r2SCAN run on beta-Si3N4 (space group P63/m), As on N's site, on the 6h site with 3 Si neighbours at a mean 1.74 Å finished: Q_Bader(As), q = +2 = -0.49 e, Q_Bader(As), q = 0 = -1.82 e, Q_Bader(As), q = -2 = -1.80 e
r²SCAN+rVV10 run on amorphous SiO2 with 4.1 OH per nm², carrying the product of O-H* + RuCpEt(CO)2 → O-Ru(C5H5)(CO)2* + C2H6, reaction Ru(C5H5)(CO)2* + H2 → RuH(CO)2* + CpH, 1.45 nm² cell (remark: not checked against measurements; one patch of a glass that a learned potential made; other bonds change too; the precursor's own reaction is doubtful; the slab has a lower form) finished: reaction energy from the separated reactants to the adsorbed products = 1.03 eV, energy of desorption of the volatile product = 0.27 eV
r²SCAN+rVV10 run on polar orthorhombic (Pca21) ZrO2 with Te on 6.25% of the cation sites, stress-free, one quasi-random Zr30Te2O64 cell finished: average QTAIM atomic charge of Te = 2.48 e, average QTAIM atomic charge of Zr = 2.69 e, average QTAIM atomic charge of O = -1.34 e
rev-vdW-DF2 run on decomposition of chemisorbed or physisorbed AlH(CH3)Cl to surface-bound AlH(CH3) and Cl on Al/Co-terminated CoAl(110) finished: Al-Cl bond length in the transition state (breaking bond) = 2.54 Å, absolute value of the transition-state imaginary frequency, frozen slab = 65 1/cm, net QTAIM charge on the adsorbate in the transition state = 0.05 e, ZPE difference between transition state and initial state = -0.01 eV
PBEsol + Boltzmann transport with a constant mean free path run on La4B2CI5 (space group No. 12), r2SCAN structure, axes b < c < a (remark: not checked against measurements; without dispersion, so weakly bound layers or chains may lie too far apart) finished: transverse orbital magnetoresistance ratio averaged over three axes for field times mean free path of 100 T nm = 2.4 %, transverse orbital magnetoresistance ratio averaged over three axes for field times mean free path of 1000 T nm = 130 %, orbital Δρ_∥/ρ_0 averaged over three axes at Bℓ = 100 T·nm = 1.8 %, orbital Δρ_∥/ρ_0 averaged over three axes at Bℓ = 1000 T·nm = 33 %
r2SCAN run on Au (space group Fm-3m), Co on Au's site at the coherent twin boundary on (111) (remark: not checked against measurements; an electronic state is unsure) finished: segregation energy at the site closest to the fault plane (negative = bound) = 0.067 eV, ΔE_seg (most favorable site near the fault, negative = segregation favored) = 0.012 eV
B3LYP-D4/C-PCM run on first intermediate in the aqueous cleavage of the Si-O bond of Si(OH)2F-OSi(OH)3 (a cluster model of SiO2) by water (helped by acetic acid), 3 further explicit waters, etchant at 1 mol/L, associative path; at this point: adduct finished: interatomic distance r(Si-O) for the bond to the departing group = 1.636 Å
r²SCAN + T-matrix and Boltzmann transport run on cubic diamond (carbon), La_C center, charge -1, no free-carrier scattering, 1e20 defects/cm³ (remark: this method missed its lab check on dopants that give free carriers) finished: ⟨τ_ph-def⁻¹⟩ at 4 THz (mass difference only) = 10 ns⁻¹, ⟨τ_ph-def⁻¹⟩ at 6 THz (mass difference only) = 290 ns⁻¹, ⟨τ_ph-def⁻¹⟩ at 8 THz (mass difference only) = 620 ns⁻¹, ⟨τ_ph-def⁻¹⟩ at 12 THz (mass difference only) = 91 ns⁻¹, ⟨τ_ph-def⁻¹⟩ at 16 THz (mass difference only) = 57 ns⁻¹, ⟨τ_ph-def⁻¹⟩ at 24 THz (mass difference only) = 76 ns⁻¹